First-principles data

| Crystal | Symmetry | System | Theory | Lowest optical phonon at the zone centre (negative if imaginary) [cm⁻¹] | Mean electronic relative permittivity | Long-wavelength refractive index (mean over directions) |
|---|---|---|---|---|---|---|
| tetragonal MgCdPbZnSe4 | I-4, no. 82 | -1% uniaxial strain along [110] | r2SCAN meta-GGA | 40.96 | 6.284 | 2.507 |